parallel-stacked 3-layer WS2 with an AbA BcB AbA sequence, sites lettered from the bottom, anions in capitals, doped by two symmetric gates, carriers at 300 K, atoms held fixed, steps are vacuum above minus below, each extrapolated to the plane midway between the outermost atoms
functional: LDA
remark: the same calculation in r2SCAN+rVV10 missed its lab check
out-of-plane potential step at electron sheet concentration n_s = 3×10¹³ cm⁻²: 0.0 mV